Q: What does LDA give for CaAl₂SiGeO₈ in No. 143 (remark: doubtful: it includes the strain energy of another functional's geometry)?
A: The CaAl₂Si₂O₈–CaAl₂Ge₂O₈ mixing energy (P3̄ endmembers as reference) is 5.496 meV/atom.